We ran r2SCAN on r2SCAN+rVV10 geometries on the adsorbed product of the step OH* → O* + H* (earlier: OH is adsorbed alone) on adsorbate-free Cu(111) (surface coverage 1.14 nm⁻²) (remark: the product may have lower forms) and found that its work function with the adsorbate is 5.11 eV.
We ran r2SCAN on r2SCAN+rVV10 geometries on intact adsorbed SiH2(NEt2)2 on adsorbate-free Ru(0001) (surface coverage 0.63 nm⁻²) (remark: at best metastable, as a reacted form is lower) and found that its work function with the adsorbate is 4.11 eV.
We ran r2SCAN on r2SCAN+rVV10 geometries on intact adsorbed HfCp2Cl2 on clean (100)-oriented TiN surface (surface coverage 0.86 nm⁻²) and found that its work function with the adsorbate is 2.25 eV.